Calculated properties

We ran Boltzmann equation in PET-MAD, on a structure that the potential relaxed and DFT didn't on NbVO5 in No. 85 (temperature: 600) and found that its coherence fraction κC/κL at 600 K (MLIP, BTE) is 21 %, its MLIP-BTE ratio of four-phonon to total scattering for heat-conducting modes at T = 600 K is 16 % and its MFP below which phonons contribute 50% of κ_lat at 600 K (ML potential, BTE) is 7.4 nm.
We ran Boltzmann equation in PET-MAD, on a structure that the potential relaxed and DFT didn't on CaTiO3 in No. 161 (temperature: 600) and found that its coherence fraction κC/κL at 600 K (MLIP, BTE) is 35 %, its MLIP-BTE ratio of four-phonon to total scattering for heat-conducting modes at T = 600 K is 13 % and its MFP below which phonons contribute 50% of κ_lat at 600 K (ML potential, BTE) is 2.5 nm.